Computed values

Q: What does PET-OMat-S (machine-learned potential) give for V_S× (site 1 of 6) in trigonal Cd2HgS3 (space group P3m1) (36-atom cell, chemical potentials of the pure elements)?
A: The defect formation energy is 1.1 eV.

Task: estimate the DFT-PBE result for V_O× in rhombohedral ordered Mg0.5Zn0.5O (space group R-3m) (28-atom cell, chemical potentials of the pure elements) (remark: doubtful: it includes the strain energy of another functional's geometry).
Answer: defect formation energy 5.2 eV

Task: estimate the DFT-PBE result for V_Ga× in a sheet of GaS (gallium(II) sulfide) (36-atom supercell, Ga-rich conditions).
Answer: defect formation energy 3.5 eV

Q: What does SevenNet-l3i5 (machine-learned potential) give for V_Se× in a sheet of Sb2SeTe2 (35-atom cell, chemical potentials of the pure elements)?
A: The defect formation energy is 0.6 eV.

Q: What does PBE+D3(BJ) give for a neutral Ti interstitial in HfTiSSe3 (space group P3m1) (24-atom cell, from the pure elements)?
A: The defect formation energy is -1.8 eV.

Task: estimate the DFT-PBEsol result for V_Cu× in rhombohedral Ba2CuO2Cl (space group R-3m) (24-atom cell, chemical potentials of the pure elements).
Answer: defect formation energy 1.9 eV

Q: What does DFT-PBEsol give for a neutral Th vacancy in ThCu2 (space group P6/mmm) (36-atom cell, Cu-rich)?
A: The defect formation energy is 3.2 eV.

Q: What does DFT (LDA) give for a neutral Mg interstitial in alpha-MgCl2 (space group R-3m) (under +2% of biaxial strain in the (0001) plane, 36-atom cell, Cl-rich) (remark: doubtful: it includes the strain energy of another functional's geometry)?
A: The defect formation energy is 9.0 eV.

Q: What does DFT (LDA) give for N_i× in B2 IrAl (space group Pm-3m) (32-atom supercell, Ir-rich conditions)?
A: The defect formation energy is 2.8 eV.

Q: What does PET-OMat-S (machine-learned potential) give for Fe_Ni× in L12 FeNi3 (space group Pm-3m) (32-atom supercell, Ni-rich conditions)?
A: The defect formation energy is 0.5 eV.

Q: What does DFT-PBE give for a neutral N vacancy (next to 2 Ge and 1 Si) in Ge5SiN8 (space group I-4) (28-atom cell, from the pure elements) (remark: doubtful: it includes the strain energy of another functional's geometry)?
A: The defect formation energy is 3.0 eV.

Task: estimate the revPBE result for Nb_Ta× in orthorhombic TaNbO5 (space group Pmm2) (28-atom cell, chemical potentials of the pure elements) (remark: doubtful: it includes the strain energy of another functional's geometry).
Answer: defect formation energy 0.7 eV